LaGaAl (C2/m)
functional: r²SCAN
plasma energy: 2.68 eV
r.m.s. Fermi speed: 3.83 ×10⁵ m/s
ρ·λ: 28.3 ×10⁻¹⁶ Ω m²
smallest principal plasma frequency: 2.38 eV
ωp,max: 3.00 eV
resistivity–mean free path product along the best axis: 21.8 ×10⁻¹⁶ Ω m²

monoclinic Sr4Mg3Ag2 (C2/m, No. 12)
functional: r²SCAN
plasma energy: 3.30 eV
r.m.s. Fermi speed: 4.44 ×10⁵ m/s
ρ·λ: 22.2 ×10⁻¹⁶ Ω m²
smallest principal plasma frequency: 2.86 eV
ωp,max: 3.81 eV
resistivity–mean free path product along the best axis: 17.8 ×10⁻¹⁶ Ω m²

tetragonal TaWIr6 (P4/mmm, No. 123)
functional: r²SCAN
plasma energy: 5.54 eV
r.m.s. Fermi speed: 6.82 ×10⁵ m/s
ρ·λ: 11.6 ×10⁻¹⁶ Ω m²
smallest principal plasma frequency: 5.47 eV
ωp,max: 5.57 eV
resistivity–mean free path product along the best axis: 11.5 ×10⁻¹⁶ Ω m²

tetragonal Ta2Co (I4/mcm, No. 140)
functional: r²SCAN
plasma energy: 3.60 eV
r.m.s. Fermi speed: 3.15 ×10⁵ m/s
ρ·λ: 12.6 ×10⁻¹⁶ Ω m²
smallest principal plasma frequency: 3.54 eV
ωp,max: 3.63 eV
resistivity–mean free path product along the best axis: 12.5 ×10⁻¹⁶ Ω m²